First-principles data

gaseous IrCl3(NH2), name: amidotrichloroiridium / ωB97X-D3(BJ) / smallest iridium–chlorine internuclear separation (central atom to ligand) 2.205 angstrom / longest Ir–Cl distance from the central atom to a ligand 2.250 angstrom / iridium–nitrogen distance 1.834 angstrom / minimum bond angle θ(Cl–Ir–Cl) 95 ° / largest Cl–Ir–Cl bond angle 161 ° / minimum Cl-Ir-N angle 90 °